r2SCAN ΔSCF on r2SCAN+rVV10 geometries run on adsorbate-free W(110), surface W atom (bonded to 10 W, and to C of the adsorbate; level with the adsorbate-free surface's top heavy atom) beside the adsorbed product of the step GaMe3 → GaMe2* + Me*, at a coverage of 0.88/nm² (remark: its lab check passed, but had no case like this; the product may have lower forms) finished: W 4f7/2 binding energy (referenced to the Fermi level, calibrated to one measured line) = 31.19 eV, EB(W 4f7/2) − EB(substrate W 4f7/2) = -0.20 eV, ΔBE_initial(W 4f7/2) vs. substrate peak = -0.09 eV, final-state relaxation term in BE(W 4f7/2) − BE(substrate W 4f7/2) = -0.11 eV